Simulation summary

Within r2SCAN meta-GGA, FeCoRuGe (P3m1) (P3m1 ordering, 67% unlike pairs) is found to have a formation energy from the elements of -0.21 eV/atom. Within SevenNet-l3i5+D3(BJ) (machine-learned potential), Cs3SbO4 (Imm2) is found to have a formation energy from the elements of -1.60 eV/atom. Within r²SCAN+rVV10, Ga2SnGeSb2Te8 (Pm) is found to have a formation energy from the elements of -0.16 eV/atom. Within DFT (PBEsol), TaNbPt4 (P-3m1) is found to have a formation energy from the elements of -0.25 eV/atom. Within DFT-LDA, Cu6Ga2BiSb (P-6m2) is found to have a formation energy from the elements of 0.19 eV/atom. Within DFT (PBEsol), Hf2W2C3 (C2/m) is found to have a formation energy from the elements of -0.60 eV/atom. Within DFT (PBEsol), In3BP2As2 (Cmm2) is found to have a formation energy from the elements of -0.02 eV/atom. ordered Si0.5Ge0.5O2 (I-4) was studied in r2SCAN meta-GGA, where its formation energy from the elements equals -2.40 eV/atom. Within MACE-MPA-0 (machine-learned potential), HfZr7C4O (R3m) is found to have a formation energy from the elements of -1.02 eV/atom. Ti4C2PSe (P-6m2) was studied in r²SCAN+rVV10 (remark: doubtful: it includes the strain energy of another functional's geometry), where its formation energy from the elements equals -1.22 eV/atom. Within SevenNet-0 (machine-learned potential), high quartz (silica) is found to have a formation energy from the elements of -2.83 eV/atom. As measured, SiO2 (alpha quartz, P3121) has a formation enthalpy of -910.7 kJ/mol (single crystal, 298.15 K). KLiTeBr4Cl2 (C2) was studied in DFT (PBEsol), where its formation energy from the elements equals -1.16 eV/atom.